Calculated properties

formula  symmetry  functional  result
SrLa  P-3m1  r²SCAN  ρ 4.087 g/cm3; nearest-neighbor distance averaged over all atoms 3.827 Å; a-axis lattice constant 4.008 Å; unit-cell parameter c 13.23 Å; mean bond length between the Sr site and its 12 nearest neighbours 4.108 Å
TiTaN₂  Pmmn, orthorhombic  r²SCAN  ρ 10.60 g/cm3; nearest-neighbor distance averaged over all atoms 2.159 Å; a-axis lattice constant 2.945 Å; unit-cell parameter b 5.361 Å; unit-cell parameter c 5.096 Å; mean bond length between the Ta site and its 6 nearest neighbours 2.167 Å
Ta₂Nb₂AsP₃  Cm, monoclinic  r²SCAN  ρ 9.144 g/cm3; nearest-neighbor distance averaged over all atoms 2.542 Å; a-axis lattice constant 11.98 Å; unit-cell parameter b 3.349 Å; unit-cell parameter c 6.749 Å; β (conventional cell) 106.4 degrees
ZnAlPTe  R3m, rhombohedral  r²SCAN  ρ 4.321 g/cm3; nearest-neighbor distance averaged over all atoms 2.424 Å; a-axis lattice constant 4.057 Å; unit-cell parameter c 20.30 Å; mean bond length between the P site and its 4 nearest neighbours 2.407 Å
KNaLiAsS₄  I4̄, tetragonal  HSE  ρ 2.335 g/cm3; nearest-neighbor distance averaged over all atoms 2.426 Å; a-axis lattice constant 6.823 Å; unit-cell parameter c 8.318 Å; average distance between Na and its 4 nearest neighbours 2.807 Å; average distance between Li and its 4 nearest neighbours 2.466 Å
Ga₂Al₂Te₃S₃  Cm, monoclinic  r2SCAN+D3(BJ)  ρ 4.598 g/cm3; nearest-neighbor distance averaged over all atoms 2.393 Å; a-axis lattice constant 20.32 Å; unit-cell parameter b 3.871 Å; unit-cell parameter c 6.178 Å; β (conventional cell) 91.70 degrees
Hg₅ZnS₅Te  Cm, monoclinic  r²SCAN  ρ 6.983 g/cm3; nearest-neighbor distance averaged over all atoms 2.426 Å; a-axis lattice constant 20.94 Å; unit-cell parameter b 4.039 Å; unit-cell parameter c 7.723 Å; β (conventional cell) 99.04 degrees
Rb₂FeRuO₆  R3m, rhombohedral  r²SCAN  ρ 4.820 g/cm3; nearest-neighbor distance averaged over all atoms 2.079 Å; a-axis lattice constant 5.241 Å; unit-cell parameter c 18.41 Å; average distance between Ru and its 6 nearest neighbours 1.915 Å; average distance between Fe and its 6 nearest neighbours 1.877 Å
Cs₂MgIBr₃  Immm, orthorhombic  r²SCAN  ρ 3.874 g/cm3; nearest-neighbor distance averaged over all atoms 2.988 Å; a-axis lattice constant 5.442 Å; unit-cell parameter b 5.791 Å; unit-cell parameter c 17.87 Å; average Br nearest-neighbor distance 2.694 Å
SiPb  Iba2, orthorhombic  r²SCAN  ρ 7.155 g/cm3; nearest-neighbor distance averaged over all atoms 2.525 Å; a-axis lattice constant 7.533 Å; unit-cell parameter b 7.575 Å; unit-cell parameter c 7.655 Å; mean bond length between the Pb site and its 4 nearest neighbours 2.817 Å
ZrIr2In  I4/mmm  r²SCAN  ρ 14.35 g/cm3; nearest-neighbor distance averaged over all atoms 2.830 Å; a-axis lattice constant 4.328 Å; unit-cell parameter c 7.296 Å; mean bond length between the Zr site and its 12 nearest neighbours 2.907 Å
ZrAuGa  F4̄3m, cubic  r²SCAN  ρ 9.671 g/cm3; nearest-neighbor distance averaged over all atoms 2.713 Å; a-axis lattice constant 6.264 Å; mean bond length between the Zr site and its 4 nearest neighbours 2.713 Å